Calculations on SnGeIn4Te8 (C2/m) with rVV10 yield an electronic DOS in a window of about ±0.4 eV centered on the Fermi energy of 0.366 states/eV per atom, a Hill shear modulus of 10.69 GPa, a Hill Young's modulus EH of 28.98 GPa and an isotropic Poisson ratio (VRH) of 0.356.
Calculations on Lu_{La} in RuLaGeSi2 (I4mm, No. 107) (1-in-9 replacement) with r2SCAN meta-GGA yield an electronic DOS in a window of about ±0.4 eV centered on the Fermi energy of 0.354 states/eV per atom.
Calculations on Ag2CuSn3 (R-3c, No. 167) with AM05 (remark: doubtful: it includes the strain energy of another functional's geometry) yield a ΔH_mix relative to SnCu (P63/mmc) and SnAg (P63/mmc) of 25.53 meV per atom.
Calculations on ordered Cd0.8Zn0.2S0.2Te0.4Se0.4 (C2, No. 5) with DFT-LDA (remark: doubtful: it includes the strain energy of another functional's geometry) yield a formation enthalpy of -0.43 eV/atom.
Calculations on a (10-10)-oriented surface of GaAl2B3N6 (P31m, No. 157) (8.6 Å thick film) with r2SCAN meta-GGA yield a calculated Eg of 3.12 eV.
With r²SCAN+rVV10, we obtain for SnTe2 (tin ditelluride) (I4/mmm, No. 139) an electronic DOS in a window of about ±0.4 eV centered on the Fermi energy of 0.556 states/eV per atom.
With GGA-PBEsol, we obtain for GaTi3 (Pmmn, No. 59) an electronic DOS in a window of about ±0.2 eV centered on the Fermi energy of 0.906 states/eV per atom.
Calculations on MgRbSbBr6 (P312, No. 149) with GGA-PBEsol (remark: without LO-TO splitting) yield a highest phonon wavenumber at q = 0 (without LO–TO splitting) of 249 cm^-1.
With HSE06 hybrid DFT, we obtain for a (110)-oriented surface of CdCu2SiS2Se2 (Fmm2, No. 42) (8.3 Å thick film) a γ_surf of 0.65 J/m².
With r2SCAN meta-GGA, we obtain for a (001)-oriented surface of InZnMg3 (C2/m, No. 12) (9.3 Å thick film) a γ_surf of 0.58 J/m².
With DFT-LDA, we obtain for V_{As}^0 (site 2 of 3) in Al6As5Sb (C222, No. 21) (24-atom simulation cell) (remark: doubtful) a total magnetic moment per cell of 0.405 μB and a maximum atom-resolved spin moment of 0.133 μB.
Calculations on the (001) surface of Mg5Pt6In (Immm) (12.5 Å film) with GGA-PBEsol yield a work function Φ of 4.22 eV.
Calculations on ordered Cd2SnSe0.5S3.5 (Pm, No. 6) with r2SCAN meta-GGA yield a formation enthalpy of -0.63 eV/atom.
Calculations on TiRuRhZn (F-43m) with mTASK yield an electronic DOS in a window of about ±0.2 eV centered on the Fermi energy of 0.609 states/eV per atom and an average band velocity magnitude at EF of 4.532 10⁵ m/s.
Calculations on ordered SbTeSe0.5S0.5 (P-1, No. 2) with PBEsol+D3 (remark: doubtful: it includes the strain energy of another functional's geometry) yield a formation enthalpy of -0.14 eV/atom.
With GGA-PBEsol, we obtain for Au_{Ti}^0 in AuNbTi (P4/nmm, No. 129) (24-atom supercell, referenced to the pure elements) an energy of formation of 0.88 eV.